Computed values

When As2 Li9 Sb1 in Immm, No. 71 is calculated with HSE06, the ΔE$_{f}$ is -0.75 eV atom⁻¹.

We ran r2SCAN on Fe1 Ni1 O6 Sr2 in P4/mmm, No. 123 and found that its ΔE$_{f}$ is -2.04 eV atom⁻¹.